SrTiV2O8 (C2/m, No. 12)
functional: DFT-LDA
remark: doubtful: it includes the strain energy of another functional's geometry
energy relative to the P-3m1 structure: -9.10 meV/atom

nickel dioxide (I41/amd, No. 141)
functional: r²SCAN
remark: doubtful: it includes the strain energy of another functional's geometry
energy relative to the P-3m1 structure: 238.0 meV/atom